Computed values

crystal, symmetry, functional, formation energy per atom [eV per atom]
La2NiCu, Amm2, DFT-PBEsol, -0.20